TiCl2 (R3m), sheet, 4 layers; rVV10; energy of cleavage: 0.36 J m⁻²
PtSSe (C2/m), sheet, 4 layers; HSE06+D3 (remark: doubtful: the k-mesh, or the interpolation on it, may be too coarse); energy of cleavage: 0.40 J m⁻²
ordered Zr0.75Ti0.25S2 (R-3m), two-dimensional (2D) nanosheet, 1-layer; rVV10; energy of cleavage: 0.34 J m⁻²
GeBiGaTe4 (C2/m), sheet, 1 layer; r2SCAN+rVV10 (remark: doubtful: the cells may differ in a second way, such as a distortion that only some of them made, so their differences needn't come from the stated change); energy of cleavage: 0.31 J m⁻²
orthorhombic copper germanate, two-dimensional (2D) nanosheet, 2 monolayers; CHGNet 0.3.0+D3(BJ) (machine-learned potential) (remark: not the ground state); energy of cleavage: 0.71 J m⁻²
ordered ZrS1.5Se0.5 (Pmn21), two-dimensional (2D) nanosheet, 1-layer; HSE06+D3; energy of cleavage: 0.23 J m⁻²
MnNiSTe (R3m), two-dimensional (2D) nanosheet, 2 monolayers; rVV10; energy of cleavage: 0.50 J m⁻²
o-silicon diphosphide (Pnma), two-dimensional (2D) nanosheet, 3 monolayers; r2SCAN+D3(BJ); energy of cleavage: 0.38 J m⁻²
ordered In0.75Ga0.25Se0.75S0.25 (Pm), two-dimensional (2D) nanosheet, 1-layer; r2SCAN+D4; energy of cleavage: 0.22 J m⁻²
TiSnPtS6 (R3), two-dimensional (2D) nanosheet, 4 monolayers; r2SCAN+D3(BJ); energy of cleavage: 0.36 J m⁻²
ordered GaTe0.5Se0.5 (P3m1), two-dimensional (2D) nanosheet, 2 monolayers; PET-OMat-S+D3(BJ) (machine-learned potential); energy of cleavage: 0.32 J m⁻²
GaSBr (Pmn21), sheet, 2 layers; r2SCAN+D3(BJ); energy of cleavage: 0.23 J m⁻²